## BaLiP (P6₃/mmc), (0001) slab
DFT (r2SCAN) results
γ_surf: 0.7 J m-2

## cubic Laves phase Pt₂Ca, (311) slab
r2SCAN+rVV10 results
γ_surf: 1.7 J m-2

## Ir₃Zr₅ (P6₃/mcm), (101̄2) slab
DFT (r2SCAN) results
γ_surf: 1.7 J m-2

## Zn₁₆PSe₁₅ (Cm), (010) slab
DFT (r2SCAN) results
γ_surf: 0.4 J m-2

## V8NH2 (C2/m), (001) surface
DFT (r2SCAN) results
γ_surf: 2.5 J m-2

## Al₂CaGe₂ (P3̄m1), (101̄2) slab
DFT (r2SCAN) results
γ_surf: 0.8 J m-2

## ZnXe₇I₈F₅₆ (C2/m), (221̄) slab
r2SCAN+rVV10 results
remark: perhaps lowered by a distortion
γ_surf: 0.2 J m-2

## Ba3ZnNb2O9 (P-3m1), (10-10) surface
DFT (r2SCAN) results
γ_surf: 1.1 J m-2